Simulation summary

crystal, symmetry, theory, remark, magnetic moment [μB/atom]
CoCu3Ga6, P3m1, revTPSS, -, 0.00
CoNi2B, Pnma, r²SCAN, -, 0.48
Sr3CaTi4O12, C2, r²SCAN, -, 0.00
Fe2Zn, P-3m1, r²SCAN, -, 1.82
Sr4Nb5O15, C2/m, r2SCAN+rVV10, -, 0.00
Sr7Mg16PtO24, Fmm2, PBE0, -, 0.00
Sn8Te7Se, R3m, r2SCAN+rVV10, -, 0.00
monticellite (CaMgSiO4), Pnma, r2SCAN0, -, 0.00
Hf4AlP, I422, r2SCAN+rVV10, -, 0.00
AgZn2Al, R-3m, r2SCAN+rVV10, -, 0.00
Mg5NbRh6, Cmmm, r²SCAN, -, 0.00
LiW2O6, Immm, r²SCAN, -, 0.00
Ca3Ag2Ga9, Pmmn, r²SCAN, -, 0.00
Sr24Ca7MgO32, R3m, PBE0, -, 0.00
TaVO5, P4/n, r²SCAN, -, 0.00
Sc2RhGa8, P4/mmm, r²SCAN, -, 0.00
In2SiTe6, C2/c, r2SCAN+rVV10, -, 0.00
La3BiO6, Cmcm, r²SCAN, -, 0.00
MgIr4B4, P42/n, r²SCAN, -, 0.00
Mn3Pd5, Cmmm, r²SCAN, -, 0.53
tetragonal zircon BiVO4, I41/amd, HSE06, -, 0.00
BaCo2P2, I4/mmm, r²SCAN, the magnetic order is undecided, 0.21
CuZn2GaSe4, I-4, r2SCAN+rVV10, -, 0.00
BaV4O9, P2/c, r2SCAN+U, -, 0.00
Pb8Ti7WO24, Pm-3m, HSE06, -, 0.04
Fe3NiAs8, P2/m, r²SCAN, the magnetic order is undecided, 0.00
Ca8La8Mn7Fe8RhO48, P1, r2SCAN+U, -, 0.78
Ca2Mg2P3, C2/m, r²SCAN, -, 0.00
Y3TaN4, Cmmm, r2SCAN+rVV10, -, 0.00
In18Mo2O30(SO6), P-3, HSE06, -, 0.00
LaAg2In, Fm-3m, r²SCAN, -, 0.00
Ti2Ta3Mo4, P-3m1, r²SCAN, -, 0.00